DFT results

Q: What does N12 give for the Co3Cu2Al2(11-20) surface (R3m) (3.9 Å thick film)?
A: The net magnetic moment μ is 0.65 Bohr magnetons per atom.

Q: What does MS-PBEl give for Fe3Ir (Pmmn) (remark: doubtful)?
A: The net magnetic moment μ is 0.38 Bohr magnetons per atom.